DFT results

At the r²SCAN+rVV10 level, WI4Cl2 (P-1) shows a net magnetization of 0.0 Bohr magnetons per atom. At the HSE06 level, NaSrSb (Pnma) shows a net magnetization of 0.0 Bohr magnetons per atom.